Computed values

HSE06//r²SCAN+rVV10 gives a single titanium adatom on a bare MgO(100) surface (remark: the same calculation in r2SCAN+rVV10 missed its lab check on barriers) an Ea for hopping along the fast-diffusion direction of 0.646 eV.
HISS predicts that a Bi(Si)-Se(Si) pair in diamond cubic elemental silicon (spin-polarized, total moment 0 μB at charge state +1 and 1 μB at charge state 0) (remark: it has rearranged away from the named sites; such barriers missed their lab check, and real ones can be far lower) has a Marcus-theory energy barrier to electron capture, initial charge +1 of 0.04 eV.
r2SCAN predicts that 4H-SiC (P63mc) with Ti on 1.56% of the Si sites (7.6×10²⁰ cm⁻³) (periodic array of neutral dopants, site beside 4 C (quasi-cubic), at the undoped r2SCAN lattice, site symmetry 3m) (remark: not checked against measurements; another form is close in energy, and other methods may prefer it) has an eigenstrain along the c axis of 0.078 %, a basal-plane strain upon cell relaxation of 0.165 %, a (Δa/a)/N_dopant of 1.80 Å^3 and a calculated change in Eg due only to the lattice strain from the dopants of 0.005 eV.
HSE06 predicts that a V_O–2H complex near the SiO₂/GaN(11̄00) interface (0.7 Å from interface 1 on the amorphous SiO₂ side) (remark: one site in one model; includes a wider rearrangement of the stack; this method missed its lab check) has a thermodynamic charge transition level ε(+2/0) referenced to the GaN valence band maximum of 2.44 eV.
PBEsol on r²SCAN geometries predicts that iron impurity atoms dissolved in pentatitanium trisilicide [P6₃/mcm, hexagonal] (rich limits from the elemental reference phases or the onset of spontaneous vacancy formation, neglecting secondary compound phases) (remark: the same calculation in r2SCAN missed its lab check; this route is in doubt) has an equilibrium activation energy for diffusion by the Ti vacancy mechanism, relative to its most stable site (Ti-rich limit) of 6.15 eV and an equilibrium activation energy Q for diffusion via Ti vacancies in the Si-rich limit, measured from its lowest-energy site of 4.33 eV.
r²SCAN on HSE06 geometries predicts that Al on Si's site next to O on C's site in 4H-SiC [P63mc] (4H polytype, charge 0, spin 1/2, on the hexagonal site of C and the quasi-cubic site of Si, about C1 symmetry, nucleus: Si with 3 C at 1.85 to 1.86 Å, with the most spin) (remark: the isotropic part lacks core polarization) has a Fermi-contact hyperfine coupling a for silicon-29 of -409 MHz and an anisotropic part b of the silicon-29 hyperfine interaction (where A∥ = a + 2b) of -64.7 MHz.
r²SCAN + one-dimensional multiphonon theory with HSE06 coupling predicts that Rh on In's site in bixbyite In2O3 [Ia-3] (on the In site with 6 O neighbours at a mean 2.18 Å, net spin 1 μB at charge +1 and 0 μB at charge 0) (remark: the host also self-traps holes; such values missed their lab check badly, and real capture can be far faster) has a direct MPE hole capture cross section at 300 K (initial charge 0) of 1.4e-16 cm².
r²SCAN on HSE06 geometries gives a F(O)-Zr(Si) pair in quartz (silicon(IV) oxide) [P3₂21, trigonal] (charge 0, spin 1/2, about C1 symmetry, nucleus: O with 2 Si at 1.62 Å, 3.36 Å from the atom with the most spin) (remark: this charge is never the stable one) a ¹⁷O quadrupole coupling constant of -5.38 MHz and a Voronoi spin population of the atom of 0.071 electrons.
optB88-vdW//rev-vdW-DF2 predicts that the reaction Rh(acac)(cod)* → Rh(cod)* + acac* on Rh(211) (acac: acetylacetonate, cod: 1,5-cyclooctadiene) (remark: this method puts whole depositions too far uphill) has a surface reaction energy ΔE, each adsorbate in its own cell of -0.80 eV.
r2SCAN predicts that F on Te's site in zinc-blende CdTe [F-43m] (charge -1) has an average Bader charge of 4 Te atoms 5.1 Å from the defect center of -0.61 e.
rev-vdW-DF2 gives the reaction H2* + Cl* → HCl* + H* on Si-terminated IrSi(011) (axes b < a < c) precovered with 8.9 Cl per nm² (1.57 nm² cell) (remark: this method missed its lab check on clean surfaces' barriers; it binds differently on the clean surface) a ΔETS relative to the clean surface (gas-phase reference for both) of 0.73 eV.
RPBE on rescaled r²SCAN geometries gives O at a vacancy trap on the Ni sublattice of nickel monosilicide [Pnma, orthorhombic] (vacancy creation plus O insertion beside 3 Si, H₂O dissociating to supply O and give off H₂, removed Ni at the pure element's chemical potential) (remark: not checked against measurements) a heat of solution without zero-point correction of 2.64 eV and a heat of solution with the ZPE correction calculated in r2SCAN of 2.44 eV.
r²SCAN-D4//ωB97X-D3(BJ) predicts that the gas-phase ligand exchange Al(CH3CH(CH3)O)(CH3)2 + GeH4 → AlH(CH3CH(CH3)O)(CH3) + GeH3CH3 (remark: not checked against measurements) has a 298 K activation enthalpy for the singlet channel measured from the separated-reactant asymptote of 114.4 kJ mol⁻¹.
PBEsol ΔSCF on r²SCAN+rVV10 geometries gives a Hf atom (in C12H30HfN3; bonded to 3 N, and to 2 O of the surface) of reacted Hf(NEt2)4 (split into C12H30HfN3 (on O) and C4H10N (on Mo)) on 0.5 ML O(3-fold hollow)/Mo(110)-(2×1) (coverage = 0.55/nm2) (remark: its lab check passed, but had no case like this; its calibration, in a metal, may not carry over; other products may be lower; less sure for a transition metal in a compound) a Hf 4f7/2 binding energy (referenced to the Fermi level, calibrated to one measured line) of 15.40 eV.
DD-PBE0 on HSE06 geometries gives a Ge(Al)-Ti(Al) pair in w-aluminium nitride (charge +1, spin 1/2, about Cs symmetry, nucleus: Al with 4 N at 1.87 to 1.90 Å, 3.16 Å from the atom with the most spin, mean of 2 alike) (remark: the isotropic part lacks core polarization) an a_iso(²⁷Al) of 10.5 MHz and a ²⁷Al dipolar hyperfine coupling b (A∥ = a_iso + 2b) of 0.96 MHz.
RPBE//rev-vdW-DF2 predicts that the H₂O* → OH* + H* step on an Ru(0001) slab with 1.9 chd per nm² already adsorbed (1.59 nm² cell, chd: 1,3-cyclohexadiene) (remark: any barrier to entering the layer is left out) has an Ea,app (from the gas-phase reactant) of 0.67 eV.
LAK with a full core hole on r²SCAN geometries gives an O atom (of a hydroxyl; neighbours Ga at 1.94 Å (which has 4 O), Zn at 2.04 Å (4 O); H at 0.970 Å; 0.97 Å from the defect) at interstitial H (charge +1; as a hydroxyl; nearest metals Ga at 2.5 Å, Zn at 2.5 Å, In at 3.0 Å, Ga at 3.4 Å and In at 3.4 Å) in a-InGaZnO (In:Ga:Zn = 1:4:1) (1 eV broadening, energies calibrated against the measured ZnO peak) (remark: not checked against measurements; a learned potential made the glass) a peak photoabsorption cross section in the single-peaked O K-edge spectrum of 1.59 Mb.
ωB97M-V/SMD//B3LYP-D4 predicts that the wet-etch step in which aqueous F⁻ breaks the Si-O bond of the SiO₂ cluster model Si(OSiH₃)(OH)₂-OSiH₃ (plus 4 explicit H2O, etchant conc. 1 M, proceeding associatively) (remark: this method missed its lab check) has a gas-phase electronic contribution to ΔG‡ at 25 °C of -102.2 kJ mol⁻¹, a continuum solvation contribution to the Gibbs energy of activation at 25 °C of 84.0 kJ mol⁻¹, a ZPE correction to the activation free energy at 25 °C of 14.4 kJ mol⁻¹, a thermal enthalpy contribution to the Gibbs free energy of activation at 25 °C of -5.2 kJ mol⁻¹ and an activation entropy term −TΔS‡ at 25 °C of 68.4 kJ mol⁻¹.
r2SCAN gives a Zn atom (bonded to 4 O; 2.50 Å from the defect) at interstitial H (charge +1; as a hydroxyl; nearest metals Zn at 2.4 Å, Zn at 2.4 Å, Zn at 2.5 Å, Ga at 2.6 Å and Zn at 2.6 Å) in a-InGaZnO (In:Ga:Zn = 1:3:6) (remark: such values missed their lab check; a learned potential made the glass) a nuclear quadrupole coupling constant C_Q of ⁶⁷Zn of -29.1 MHz and an EFG asymmetry parameter η of 0.09.
r²SCAN + one-dimensional multiphonon theory with HSE06 coupling predicts that a Li(Ga)-V(O) pair in beta-gallia [C2/m, monoclinic] (with the Ga site 4-coordinated by O (⟨d⟩ = 1.84 Å) and the O site 3-coordinated by Ga (⟨d⟩ = 1.91 Å), net spin moment 1 μ_B at q = +1, 0 μ_B at q = 0) (remark: other routes probably dominate; such values missed their lab check badly, and real capture can be far faster) has a direct nonradiative multiphonon electron capture cross section at T = 300 K, initial charge state +1 of 1.8e-20 cm².
RPBE//r²SCAN+rVV10 predicts that the reaction GaBr* + 2 F* → GaF2Br(g) at the added Ga atom (originally bonded to 6 F) on (011̄2) surface of GaF₃ with one extra GaF₃ unit (2.01 nm² surface cell) (remark: not checked against measurements) has an energy to desorb the etch product of 0.86 eV.
PBEsol ΔSCF on r²SCAN geometries gives a Cd(Ga)-Si(Ga) pair in zinc-blende gallium monophosphide [F4̄3m, cubic] (charge 0, atom: Si with 4 P at 2.24 to 2.29 Å, part of the defect) (remark: such values missed their lab check; one k-point can split like atoms by about 0.3 eV; the frozen core may make Si's shifts 10 to 20% too large) a Si 2p XPS chemical shift vs. Si on the Ga site (q = +1) of -0.34 eV.
PBEsol on HSE06 geometries predicts that a N(O)-Cuᵢ pair in sapphire (aluminium oxide) (charge +2, spin 1, about C1 symmetry, nucleus: N with 4 Al at 1.90 to 2.03 Å and 1 Cu at 1.94 Å, part of the defect, 1.94 Å from the atom with the most spin) has an a_iso(¹⁴N) of 4.88 MHz, a ¹⁴N dipolar HFCC A_dip (A∥ = A_iso + 2A_dip) of 9.36 MHz, a quadrupolar coupling constant CQ for nitrogen-14 of 3.42 MHz and a Voronoi spin population of the atom of 0.360 electrons.
DD-RSH-CAM predicts that Rh on Ti's site in rhombohedral BaTiO3 [R3m] has a minimum Rh–O interatomic distance in charge state -1 of 2.06 angstrom, a Rh dopant offset from the lattice site at q = -1 of 0.15 angstrom, a minimum Rh–O interatomic distance in charge state -2 of 2.11 angstrom, a Rh dopant offset from the lattice site at q = -2 of 0.15 angstrom, a minimum Rh–O interatomic distance in charge state -3 of 2.26 angstrom and a Rh dopant offset from the lattice site at q = -3 of 0.15 angstrom.